DFT results

In experiments on bulk NaBr (NaCl structure, Fm-3m), the band gap is 7.5 eV (approximate value). HSE06@PBE gives rock-salt sodium bromide(001) surface (5.9 Å thick) a calculated direct band gap of 5.490 eV. PBE+D3 predicts that Cu₂SiO₄ (space group I4₁/amd) has a density of electronic states g(E) within roughly 0.4 eV on either side of the Fermi level of 0.181 states/eV per atom, a spin polarization ratio near the Fermi energy of -7.46 % and a maximum local spin moment of 0.602 Bohr magnetons. PET-MAD-S 1.6 (machine-learned potential) gives Ca₂F₃Cl(112̄0) surface (space group R3m) (5.9 Å thick) a surface energy σ of 0.65 J/m². GGA-PBEsol predicts that ordered InP₀.₄As₀.₂Sb₀.₄(112̄0) surface (space group R3m) (8.7 Å thick) has an ionisation energy of 4.86 eV. SevenNet-0 (machine-learned potential) predicts that AlGaYN₃ (space group Cm) has a formation enthalpy of -1.13 eV per atom. GGA-PBE gives the (100) surface of RuPd2NiGe2 (space group P4/nmm) (5.5 Å film) a surface energy σ of 1.43 J/m². BLYP predicts that a sheet of ZrSeTe (space group P3m1) (3 layers) has a calculated energy band gap of 0.00 eV. PET-OMat-S+D3(BJ) (machine-learned potential) gives ordered In₀.₇₅Ga₀.₂₅S (space group Pm) a volume of 24.9 Å³/atom. MACE-MPA-0 (machine-learned potential) gives a Zn atom occupying a Ga lattice site (Zn_Ga) (site 2 of 3) in Nb₃Ga₃N₈ (space group Pm) (1/6 substitution) a ΔE_sub of 0.74 eV. PBEsol+D3 predicts that the (001) surface of rutile-type CaBr2 (space group P42/mnm) (8.8 Å film) has a CBM depth below vacuum of 2.34 eV. GGA-PBEsol predicts that neutral antisite Zr on the Co sublattice (Zr_Co) (site 1 of 2) in G-phase Al₁₆Co₇Zr₆ (vs. pure elements, 29 atoms/cell) has an E_f of 4.00 eV. Experimentally, Bi (phase not stated) has a mean surface energy of 0.501 J/m² (509 to 518 K). GGA-PBEsol gives rhombohedral bismuth(101̄1) surface (space group R3̄m) (11.1 Å thick) a surface energy σ of 0.34 J/m². HSE06@PBE gives an isolated sheet of ordered Sn₀.₅Ge₀.₅Bi₂Te₄ (space group Cm) (1-layer) a calculated energy band gap of 0.52 eV. r²SCAN gives Cu₃Co(001) surface (space group Cmcm) (7.0 Å thick) (remark: doubtful: it includes the strain energy of another functional's geometry) a surface energy σ of 1.86 J/m². GGA-PBE gives Sb₂STe₂ (space group C2/m) (remark: doubtful: the gap is so narrow that the bands may be crossed or inverted) a calculated direct band gap of 0.125 eV. PET-OMAD-S+D3(BJ) (machine-learned potential) predicts that the neutral Ge vacancy (V_Ge) (next to 3 Ge and 1 Sn) in ordered Sn₀.₃Ge₀.₄Si₀.₃ (space group R3m) (vs. pure elements, 30 atoms/cell) has an E_f of 1.97 eV. GGA-PBEsol predicts that the neutral N vacancy (V_N) (site 2 of 2) in delta-molybdenum mononitride (space group P6₃mc) (nitrogen-rich, 32 atoms/cell) has an E_f of 2.08 eV. PW91 gives the (110) surface of YInN2 (space group P4/mmm) (9.5 Å film) a work function φ of 3.67 eV. PBE+D3(BJ) gives an isolated sheet of ε-indium monoselenide (space group P6̄m2) (3 ML) a cleavage energy Ecl of 0.30 J/m². PBE+D3(BJ) predicts that Sb6SSe2Te6 (space group Cm) (remark: doubtful: the gap is so narrow that the bands may be inverted) has a reciprocal of the direction-averaged inverse hole effective mass of 0.172 m_e. rev-vdW-DF2 gives an isolated sheet of ordered MoSe₁.₇₅S₀.₂₅ (space group R3m) (1-layer) (remark: doubtful: it includes the strain energy of another functional's geometry) a formation enthalpy of -0.65 eV per atom. GGA-PBEsol predicts that LaAsO₃(001) surface (space group P2₁/m) (18.2 Å thick) (remark: doubtful: it includes the strain energy of another functional's geometry) has a surface energy σ of 0.58 J/m². vdW-DF gives W substituting for Mo in Mo4GaS8 (space group F-43m) (1 in 8) a total spin moment per cell of 1.75 Bohr magnetons and a maximum local spin moment of 0.219 Bohr magnetons. GGA-PBEsol gives the (010) surface of CoNiRu (space group Imm2) (8.8 Å film) a surface energy σ of 3.22 J/m².